Calculated properties

crystal & functional & remark & segregation energy relative to the most stable site in bulk Al (negative = favourable) [eV] \\
\hline
diffusion of Fe along the boundary of a Σ7 (321)[1̄11] symmetric tilt bicrystal of fcc Al & DFT (PBEsol) & the same calculation in r2SCAN missed its lab check; metastable, as the host can rebuild around the defect & -1.00 \\